Computed values

formula  symmetry  case  functional  ¹¹⁵In nuclear quadrupole coupling constant [MHz]  Voronoi spin population of the atom [electrons]
bixbyite In2O3  Ia-3  vanadium (V, which isn't a vacancy) on In's site, charge +1, spin 1/2, on the In site with 6 O at a mean 2.19 Å, about C2 symmetry, nucleus: In with 6 O at 2.11 to 2.38 Å, 3.39 Å from the atom with the most spin, mean of 2 alike  DD-PBE0 on HSE06 geometries  -109  0.001